Simulation summary

* ordered Cd$_{0.2}$Zn$_{0.8}$Te$_{0.8}$S$_{0.2}$ (I$\bar{4}$): HSE06 hybrid DFT calculated electronic band gap 2.04 eV
* Nb4AsP3 (C2), +1.5% biaxial strain in the (001) plane, other dimensions held: DFT (PBEsol) calculated electronic band gap 0.00 eV
* Pb$_2$CuAuO$_4$ (P4/mmm): HISS calculated electronic band gap 0.00 eV
* Zn$_2$As$_2$O$_7$ (C2/c): HISS+SOC calculated electronic band gap 5.48 eV
* ZrSn$_2$Te$_6$ (C2/m): HSE06+D3(BJ) calculated electronic band gap 0.00 eV
* ordered In$_{0.75}$Ga$_{0.25}$Se$_{0.5}$S$_{0.5}$ (R3m), -1.5% uniaxial deformation along [11$\bar{2}$0]: r²SCAN+rVV10 calculated electronic band gap 1.19 eV
* Bi$_2$O$_2$Se (I4/mmm), +1% [100] uniaxial strain, lateral dimensions fixed: GAM (remark: doubtful: the gap is so narrow that the bands may be crossed or inverted) calculated electronic band gap 0.13 eV
* Ta$_2$Ni$_4$Al$_5$Ge (I4/mmm): HSE06 hybrid DFT calculated electronic band gap 0.00 eV
* Ca2AlNbO6 (I4/m): r2SCAN meta-GGA calculated electronic band gap 3.85 eV
* HgPb3Se3Te (R3m), at 8 GPa: r2SCAN meta-GGA (remark: doubtful: the gap is so narrow that the bands may be crossed or inverted) calculated electronic band gap 0.14 eV
* CdHg$_2$Te$_2$Se (Cmc2$_1$): PBE0-1/3 calculated electronic band gap 1.60 eV
* Lu$_3$TaO$_7$ (C222$_1$), in the La$_3$TaO$_7$ lattice: DFT-LDA calculated electronic band gap 3.25 eV
* CaLaAgTe$_3$ (P2$_1$/m): HSE06 hybrid DFT calculated electronic band gap 1.35 eV
* TaAu$_4$ (I4/m): optB88-vdW calculated electronic band gap 0.00 eV
* tetragonal Pt$_2$Si, +1.8% shear, axes [110] and [001]: HSE06 hybrid DFT calculated electronic band gap 0.00 eV
* ordered InP$_{0.5}$As$_{0.25}$Sb$_{0.25}$ (I$\bar{4}$): GW (G0W0@HSE06) calculated electronic band gap 0.81 eV
* ZrSnS$_4$ (I$\bar{4}$): SOGGA11-X calculated electronic band gap 4.30 eV
* Pt2IBr3 (P1), -1% biaxial strain in the (001) plane: DD-RSH-CAM calculated electronic band gap 2.88 eV
* InYScAl (F$\bar{4}$3m): r2SCAN meta-GGA calculated electronic band gap 0.00 eV
* ordered Rb$_{0.5}$K$_{1.5}$ZnAsH (Pm), -1.2% uniaxial deformation along [001]: PBEsol+D3(BJ) calculated electronic band gap 1.57 eV
* TiNiP (P63/mmc): LDA (VWN) calculated electronic band gap 0.00 eV
* SrPt$_3$Ga$_4$ (P4/mmm): HSE06 hybrid DFT calculated electronic band gap 0.00 eV
* KBa$_2$BiO$_5$ (Immm): GAM calculated electronic band gap 1.57 eV
* TiRhAl2 (P4/mmm): HSE06 hybrid DFT calculated electronic band gap 0.00 eV